A neutral Te vacancy (next to 2 Cd, 2 Pb and 2 Sn) in Pb3CdSn2Te6 (space group Pm) (24-atom cell, from the pure elements) was studied in optB88-vdW (remark: doubtful: it includes the strain energy of another functional's geometry), where its E_form equals 1.81 eV. Neutral V_Zr in trigonal Hf3Zr3PdSb2 (space group P31m, trigonal) (27-atom cell, from the pure elements) was studied in r2SCAN meta-GGA, where its E_form equals 3.08 eV. The (110) surface of SrGeV2O8 (space group C2/m) (9.2 Å film) was studied in r2SCAN meta-GGA, where its computed energy band gap equals 2.83 eV. The (110) surface of TiNbWAl (space group P4mm) (6.9 Å film) was studied in HSE06 hybrid DFT, where its DOS within ~0.2 eV of EF equals 0.525 states/eV per atom. Within WC, neutral V_Al (site 2 of 2) in orthorhombic In2GaAl3Sb6 (space group Pmm2, orthorhombic) (48-atom cell) is found to have a computed widest DOS gap near the Fermi level EF of 0.304 eV and a computed E_gap (HOMO-LUMO) of 0.000 eV. Within HSE12s, Pd_Au in tetragonal ZrAuGe2 (space group P4/mmm, tetragonal) (1 in 8) is found to have a DOS within ~0.4 eV of EF of 0.358 states/eV per atom. A sheet of monoclinic HfTaSe2Te2 (space group Cm, monoclinic) (1 layer) was studied in r²SCAN+D3(BJ), where its DOS within ~0.2 eV of EF equals 0.446 states/eV per atom. La2Fe2CoPtB4 (space group C222) was studied in r2SCAN meta-GGA, where its average volume per atom equals 14.1 A^3/atom.